compound; space group; system; theory; isomer shift against CaSnO3 or SnO2 (Sn) [mm/s]; quadrupole splitting (Sn) [mm/s]; field gradient Vzz (Sn) [×10²¹ V/m²]; field gradient's asymmetry (Sn)
La3AuAl3Sn2 intermetallic; P-62m; Sn-119 Moessbauer spectrometry; r²SCAN; 1.98; 1.82; -22.0; 0.00